DFT results

pristine aluminum (100) surface, recoil ejection of Al from the surface, θ = 0° kick along the outward normal to Al, 12.36 eV, anchored by 12 Al-Al bonds, 2.03 Å below the highest atom, 1.27 nm² cell, 0 K, single trajectory / r2SCAN molecular dynamics / max. Al restoring force 6.11 eV/Å / outward z-displacement of Al at max. force 1.25 Å / emission angle with respect to the normal at the moment the aluminum escapes the surface 0 degrees / lateral KE of the ejected Al as it comes clear 0.00 eV / total kinetic energy of the slab atoms at the moment the Al comes clear 2.11 eV / maximum atomic displacement in the slab as the Al atom clears the surface 2.10 Å